DFT results

| crystal | symmetry | theory | result | lab value |
|---|---|---|---|---|
| monoclinic RuAu2O3 | C2/m | r²SCAN | D_calc 10.57 g/cc; ΔE vs. competing phases 182 meV per atom; crystal binding energy relative to isolated atoms 4.07 eV per atom | - |
| monoclinic B5C36N5 | Cm | r²SCAN | D_calc 2.18 g/cc; ΔE vs. competing phases 33 meV per atom; crystal binding energy relative to isolated atoms 7.42 eV per atom; N(E_F) 0.03 per eV per atom | - |
| triclinic MoCrBaTe4 | P1 | r²SCAN | D_calc 5.95 g/cc; ΔE vs. competing phases 75 meV per atom; crystal binding energy relative to isolated atoms 3.69 eV per atom; N(E_F) 0.22 per eV per atom | - |
| antifluorite disodium oxide | - | r²SCAN | D_calc 2.48 g/cc; ΔE vs. competing phases -383 meV per atom; crystal binding energy relative to isolated atoms 3.02 eV per atom | density = 2.36 g/cm³, cohesive energy = 210.8 kcal/mol (atomization energy per formula unit) |
| calcium ferrite-type magnesium aluminum oxide | - | r²SCAN | D_calc 3.95 g/cc; ΔE vs. competing phases 90 meV per atom; crystal binding energy relative to isolated atoms 6.06 eV per atom | MgAl2O4 (Fd-3m): cohesive energy = 6.101 eV per atom; MgAl2O4 (spinel, Fd-3m): density = 3.6 g/cm³ (296 K) |
| monoclinic Ga4Pd7Co | P21/m | r²SCAN | D_calc 10.43 g/cc; ΔE vs. competing phases 46 meV per atom; crystal binding energy relative to isolated atoms 4.28 eV per atom; N(E_F) 0.35 per eV per atom | - |
| tetragonal Mo7B2 | P4/mbm | r²SCAN | D_calc 9.27 g/cc; ΔE vs. competing phases 312 meV per atom; crystal binding energy relative to isolated atoms 5.68 eV per atom; N(E_F) 0.90 per eV per atom | - |
| trigonal Mg3Ca6SiSb2N2 | P-3m1 | r²SCAN+rVV10 | D_calc 3.32 g/cc; ΔE vs. competing phases 162 meV per atom; crystal binding energy relative to isolated atoms 3.61 eV per atom | - |